r²SCAN gives an O atom (bonded to 1 In, 1 Ga and 1 Zn; 3.75 Å from the defect) at interstitial H (charge -1; as H on metal; nearest metals Ga at 1.7 Å, Zn at 1.8 Å, Zn at 2.3 Å, Ga at 2.4 Å and Ga at 3.5 Å) in amorphous In-Ga-Zn oxide (In:Ga:Zn = 1:1:2) (remark: such values missed their lab check; a learned potential made the glass; usually not the lowest form at this charge) a ¹⁷O quadrupole coupling constant (C_Q) of 4.66 MHz and an EFG asymmetry parameter η of 0.57. r²SCAN gives an O atom (bonded to 1 Ga and 3 Zn; 3.09 Å from the defect) at interstitial H (charge +1; as a hydroxyl; nearest metals Ga at 2.4 Å, Zn at 2.6 Å, Zn at 2.6 Å, Ga at 2.8 Å and Zn at 3.1 Å) in a-InGaZnO (In:Ga:Zn = 1:3:6) (remark: such values missed their lab check; a learned potential made the glass) a ¹⁷O quadrupole coupling constant (C_Q) of -3.40 MHz and an EFG asymmetry parameter η of 0.36. HSE06 on r2SCAN geometries gives an O atom (bonded to 2 Ga and 1 Zn; 2.69 Å from the defect) at an O vacancy holding two H (charge 0; as two H on metals; the missing O was bonded to 2 Ga and 2 Zn; nearest metals Ga at 2.2 Å, Ga at 2.4 Å, Zn at 2.5 Å, Zn at 2.6 Å and Ga at 3.6 Å) in amorphous Ga-Zn-O with Ga:Zn = 2:1 (remark: such values missed their lab check; a learned potential made the glass) a ¹⁷O quadrupole coupling constant (C_Q) of 5.69 MHz. r²SCAN predicts that an O atom (bonded to 3 In; to 3 In and 1 Ga without the defect; 2.78 Å from the defect) at an O vacancy (charge +2; the missing O was bonded to 1 In and 2 Ga; nearest metals Ga at 1.9 Å, In at 2.0 Å, Ga at 2.2 Å, In at 2.9 Å and Ga at 3.6 Å) in a-InGaZnO (In:Ga:Zn = 2:3:1) (remark: such values missed their lab check; a learned potential made the glass; includes a lasting rearrangement of the glass) has a ¹⁷O quadrupole coupling constant (C_Q) of 3.58 MHz and an EFG asymmetry parameter η of 0.71. LAK on r2SCAN geometries gives an O atom (neighbours Ga at 1.85 Å (which has 4 O), Zn at 1.95 Å (4 O), In at 2.14 Å (6 O); 2.57 Å from the defect) at interstitial H (charge -1; as H on metal; nearest metals In at 1.8 Å, Ga at 2.0 Å, Zn at 2.0 Å, Ga at 2.8 Å and Ga at 3.1 Å) in a-InGaZnO (In:Ga:Zn = 3:2:1) (remark: such values missed their lab check; a learned potential made the glass; usually not the lowest form at this charge) a ¹⁷O quadrupole coupling constant (C_Q) of 4.59 MHz and an EFG asymmetry parameter η of 0.23. LAK on r2SCAN geometries predicts that an O atom (bonded to 4 Zn; 2.94 Å from the defect) at an O vacancy holding one H (charge +1; as H on metal; the missing O was bonded to 5 Zn; nearest metals Zn at 1.9 Å, Zn at 2.3 Å, Zn at 2.3 Å, Zn at 2.4 Å and Zn at 2.7 Å) in amorphous Ga-Zn-O with Ga:Zn = 1:5 (remark: such values missed their lab check; a learned potential made the glass) has a ¹⁷O quadrupole coupling constant (C_Q) of -0.55 MHz. HSE06 on r2SCAN geometries predicts that an O atom (bonded to 4 In; 2.78 Å from the defect) at an O vacancy holding one H (charge +1; as H on metal; the missing O was bonded to 4 In; nearest metals In at 2.1 Å, In at 2.3 Å, In at 2.5 Å, In at 2.6 Å and Ga at 3.3 Å) in a-InGaZnO (In:Ga:Zn = 4:1:1) (remark: such values missed their lab check; a learned potential made the glass) has a ¹⁷O quadrupole coupling constant (C_Q) of 2.10 MHz. HSE06 on r2SCAN geometries gives an O atom (of a hydroxyl; neighbours Zn at 2.05 Å (which has 4 O), In at 2.16 Å (5 O), In at 2.51 Å (6 O); H at 0.988 Å; 0.99 Å from the defect) at two interstitial H from a split H2 (charge 0; as one H on metal and a hydroxyl; the metals nearest to either H are Zn at 1.7 Å, Zn at 1.8 Å, Zn at 2.2 Å, In at 2.6 Å and In at 2.8 Å) in a-InGaZnO (In:Ga:Zn = 2:1:3) (remark: such values missed their lab check; a learned potential made the glass) a ¹⁷O quadrupole coupling constant (C_Q) of -4.54 MHz and an EFG asymmetry parameter η of 0.42. LAK on r2SCAN geometries gives an O atom (bonded to 4 In; 2.86 Å from the defect) at an O vacancy holding one H (charge +1; as H on metal; the missing O was bonded to 4 In; nearest metals In at 2.2 Å, In at 2.2 Å, In at 2.4 Å, In at 2.6 Å and In at 3.6 Å) in amorphous In-Ga-O with In:Ga = 2:1 (remark: such values missed their lab check; a learned potential made the glass) a ¹⁷O quadrupole coupling constant (C_Q) of 2.82 MHz. HSE06 on r2SCAN geometries predicts that an O atom (bonded to 2 In and 1 Zn; 1.81 Å from the defect) at interstitial H (charge +1; as a hydroxyl; nearest metals In at 2.6 Å, In at 2.7 Å, In at 2.8 Å, Zn at 3.0 Å and In at 3.1 Å) in amorphous In-Zn-O with In:Zn = 1:1 (remark: such values missed their lab check; a learned potential made the glass) has a ¹⁷O quadrupole coupling constant (C_Q) of 3.94 MHz. LAK on r2SCAN geometries predicts that an O atom (bonded to 3 In and 1 Zn; 3.05 Å from the defect) at an O vacancy holding two H (charge +2; as one H on metal and a hydroxyl; the missing O was bonded to 1 In and 2 Ga; nearest metals Ga at 1.9 Å, Ga at 2.2 Å, In at 2.8 Å, In at 3.4 Å and In at 3.5 Å) in amorphous In-Ga-Zn oxide (In:Ga:Zn = 3:1:1) (remark: such values missed their lab check; a learned potential made the glass) has a ¹⁷O quadrupole coupling constant (C_Q) of 3.43 MHz. LAK on r2SCAN geometries predicts that an O atom (bonded to 2 Ga and 1 Zn; 2.94 Å from the defect) at interstitial H (charge +1; as a hydroxyl; nearest metals Zn at 2.3 Å, Ga at 2.6 Å, Ga at 2.6 Å, Zn at 2.6 Å and Zn at 2.7 Å) in amorphous Ga-Zn-O with Ga:Zn = 1:1 (remark: such values missed their lab check; a learned potential made the glass) has a ¹⁷O quadrupole coupling constant (C_Q) of 5.27 MHz. r²SCAN predicts that an O atom (bonded to 4 In at 2.13 to 2.33 Å) in amorphous In-Zn-O with In:Zn = 5:1 (defect-free quenched configuration #6) (remark: such values missed their lab check; a learned potential made the glass) has a ¹⁷O quadrupole coupling constant (C_Q) of 1.97 MHz and an EFG asymmetry parameter η of 0.41. HSE06 on r2SCAN geometries gives an O atom (bonded to 3 Ga; to 2 Ga and 1 Zn without the defect; 2.23 Å from the defect) at an O vacancy holding two H (charge 0; as two H on metals; the missing O was bonded to 3 Ga; nearest metals Ga at 1.7 Å, Ga at 1.9 Å, Ga at 2.1 Å, Zn at 2.9 Å and Ga at 3.0 Å) in amorphous Ga-Zn-O with Ga:Zn = 5:1 (remark: such values missed their lab check; a learned potential made the glass) a ¹⁷O quadrupole coupling constant (C_Q) of 6.37 MHz. r²SCAN gives an O atom (neighbours Ga at 1.82 Å (which has 4 O), Ga at 1.89 Å (5 O), Ga at 1.99 Å (5 O); 2.56 Å from the defect) at interstitial H (charge -1; as H on metal; nearest metals Ga at 1.5 Å, Ga at 2.5 Å, Ga at 3.0 Å, Ga at 3.1 Å and Ga at 3.3 Å) in amorphous In-Ga-O with In:Ga = 1:2 (remark: such values missed their lab check; a learned potential made the glass; usually not the lowest form at this charge) a ¹⁷O quadrupole coupling constant (C_Q) of 4.32 MHz and an EFG asymmetry parameter η of 0.31. HSE06 on r2SCAN geometries predicts that an O atom (bonded to 2 In and 1 Ga at 1.83 to 2.10 Å) in amorphous In-Ga-O with In:Ga = 1:1 (defect-free quenched configuration #6) (remark: such values missed their lab check; a learned potential made the glass) has a ¹⁷O quadrupole coupling constant (C_Q) of 4.50 MHz.